Simulation summary

## MgCd (Pmma), (001) surface
DFT (r2SCAN) results
surface energy σ: 0.6 J m-2